Computed values

Q: What does r2SCAN give for an Al vacancy near the interface of a SiO2 layer on the polar faces of Al0.25Ga0.75N (1.4 Å inside Al0.25Ga0.75N from its N-polar (000-1) interface with SiO2 (interface 2), bonded to 4 N) (remark: one site in one model; a metastable level in HSE06; the defect moves or rebonds away from this site; includes a wider rearrangement of the stack; the same calculation in HSE06 missed its lab check)?
A: The transition level above valence band of Al0.25Ga0.75N (+1/-1) is 1.22 eV.

Task: estimate the r2SCAN result for an N vacancy near the interface of Si3N4 on the polar faces of Al0.25Ga0.75N (5.0 Å into the amorphous Si3N4 from interface 1, the metal face, (0001), of Al0.25Ga0.75N against Si3N4, at a site bonded to 3 Si) (remark: one site in one model; a metastable level in HSE06; the glass itself may hold the carrier; includes a wider rearrangement of the stack; the carrier is trapped on other atoms nearby; its rebonding leaves an atom further out short of a bond; the same calculation in HSE06 missed its lab check).
Answer: transition level above valence band of Al0.25Ga0.75N (+3/+2) 0.67 eV

Task: estimate the TASK result for aluminum vacancy near the Al2O3/Al0.25Ga0.75N(0001) interface (6.0 Å into the Al0.25Ga0.75N from interface 1 (Ga-face (0001) Al0.25Ga0.75N against Al2O3), site bonded to 4 N) (remark: one site in one model; the defect moves or rebonds away from this site; the same calculation in HSE06 missed its lab check).
Answer: transition level above valence band of Al0.25Ga0.75N (+3/0) 0.38 eV